{"compound": "CH3CH2O adsorbed on Co(0001)", "method": "rev-vdW-DF2", "nearest surface Co distance from adsorbate O [Å]": 1.98, "carbon–hydrogen bond length in the adsorbate [Å]": 1.10, "C-C bond length of the adsorbed species [Å]": 1.51, "carbon–oxygen bond length in the adsorbate [Å]": 1.45}